DFT results

rhombohedral BAlNP in R3m, no. 160 | LDA | mean electronic relative permittivity 7.203
calcite-type strontium carbonate | PBEsol | mean electronic relative permittivity 2.671 | long-wavelength refractive index (mean over directions) 1.634 | birefringence (extraordinary less ordinary index) -0.175; vs measured: SrCO3 (Pnma): refractive index = 1.61 (at 589 nm); SrCO3 (strontianite, Pnma): size of the birefringence = 0.148 (at 589 nm, gamma minus alpha)
TiSi4C5 in I-4m2 | PBE (remark: doubtful) | mean electronic relative permittivity 9.134 | long-wavelength refractive index (mean over directions) 3.022
rhombohedral GeZnO2 in R-3m, no. 166 | PBE (remark: doubtful) | mean electronic relative permittivity 9.140